Compound; Space group; System; Method; Theoretical energy band gap [eV]
Ta-Cr compound TaCr7; I4/mmm; 6 GPa; HSE06; 0.00
strontium tantalum oxide (Sr2TaO4); I4/mmm; +3% uniaxial deformation along [100], cell otherwise fixed; LDA; 0.00